When ScCl3 (R-3) is measured, a = 6.39, c = 17.82 Å (DO5) and the density is 2.4 g/cm³ (298 K). According to PBE+D3(BJ), ScCl3 (space group R-3) has a lattice constant a of 6.351 Å, a density of 2.437 g/cm³, a mean distance to the nearest neighbour of 2.490 Å, a shortest distance from Sc to its first shell of neighbours of 2.490 Å and a longest distance from Sc to its first shell of neighbours of 2.490 Å.

At the optB88-vdW level, Fe3Co2Ni (space group P4/mmm) (remark: doubtful: it includes the strain energy of another functional's geometry) shows a formation energy of 0.02 eV/atom.

According to r2SCAN+D3(BJ), ordered Ta0.5Nb0.5WSe4 (space group No. 187) (ε = -1.5% along [11-20], all other strain components zero) has a mean distance to the nearest neighbour of 2.553 Å, a shortest distance from Se to its first shell of neighbours of 2.536 Å and a longest distance from Se to its first shell of neighbours of 2.578 Å.

At the optB88-vdW level, Sn3Se4Te2 (space group No. 156) shows a computed band gap of 0.00 eV.

At the BLYP level, palladium silicide (space group No. 225) shows a density of states within about 0.2 eV of the Fermi level of 0.613 states/eV per atom and a mean Fermi velocity of 5.717 10⁵ m/s.

Measurements on PbF2 (Fm-3m) find a static permittivity of 29 (fluorite, single crystal, 298 K). At the r²SCAN level, PbF2 (space group Fm-3m) shows a static dielectric constant of 31.0.

According to LDA, B1 lithium hydride (ε_biax = -3% in the (111) plane, all other strains zero) has a computed band gap of 2.52 eV.

According to HSE, an isolated sheet of HfZrTiSe6 (remark: doubtful: the step to a band edge, which was taken from another method's bands, may not hold here) has an electron affinity of 4.98 eV.

At the PET-OMat-S (machine-learned potential) level, ScHfCo2 (space group No. 221) shows a transverse speed of sound in a polycrystal of 2.569 km/s and an elastic Debye temperature of 341.8 K.

According to GGA-PBE, SrPbZrSnO6 (space group No. 82) has a density of 7.096 g/cm³, a mean distance to the nearest neighbour of 2.198 Å, a lattice constant a of 5.802 Å, a lattice constant c of 8.353 Å and a mean distance from the Sn site to its 6 nearest neighbours of 2.084 Å.

At the r²SCAN level, D023 Pd3In (initial space group I4/mmm, form 1) shows an elastic constant C44 of 83.29 GPa, a Poisson's ratio (Hill average) of 0.352, a longitudinal speed of sound in a polycrystal of 4.538 km/s, a transverse speed of sound in a polycrystal of 2.171 km/s and an elastic Debye temperature of 288.6 K.

According to GGA-PBEsol, Ti2C (space group Fd-3m) has a volume of 13.0 Å³/atom.

According to GGA-PBE, TaW7 (space group No. 12) has a volume of 16.2 Å³/atom.

According to rVV10, VHfS4 (space group No. 12) has a volume of 20.4 Å³/atom.

At the GGA-PBEsol level, ordered Mg0.5Zn0.5SiO3 (space group No. 8) shows a shortest distance from Mg to its first shell of neighbours of 1.978 Å and a longest distance from Mg to its first shell of neighbours of 2.292 Å.

At the GGA-PBEsol level, InBSb2 (space group No. 156) shows a density of states within about 0.2 eV of the Fermi level of 0.259 states/eV per atom and a mean Fermi velocity of 4.833 10⁵ m/s.

According to GW (G0W0 from PBE), cubic perovskite GeTiO3 has a computed band gap of 3.23 eV.

According to Stillinger-Weber (force field), Cd3SSe2 (space group I-4m2) has a shear modulus (Hill average) of 34.25 GPa, a Young's modulus (Hill average) of 85.34 GPa, an elastic constant C11 of 104.2 GPa, an elastic constant C12 of 26.45 GPa, an elastic constant C13 of 37.16 GPa and an elastic constant C33 of 93.67 GPa.

According to HSE, ScGaN2O8 (space group P-4) has a computed smallest direct gap of 6.108 eV.

According to r²SCAN, In2Al2S5O (space group C2) (-2% uniaxial strain along [100]) has a computed smallest direct gap of 1.234 eV.

At the MACE-MPA-0+D3(BJ) (machine-learned potential) level, ordered Ge2.5Si0.5N4 (space group No. 82) (-1.5% biaxial strain parallel to (001)) shows a volume of 11.1 Å³/atom.

According to GGA-PBE, Ti2NbVSi8 (space group No. 21) has a density of states within about 0.4 eV of the Fermi level of 0.329 states/eV per atom.

According to SevenNet-l3i5 (machine-learned potential), LuTaO4 (space group Cmmm) (remark: without LO-TO splitting) has a highest zone-center phonon of 788 cm-1.

According to GFN1-xTB (tight binding), WZ indium phosphide (ε = +3.6% along [0001], all other strain components zero) has an energy relative to the unstrained cell of 12.81 meV/atom and a uniaxial stress, positive in tension of 4.209 GPa.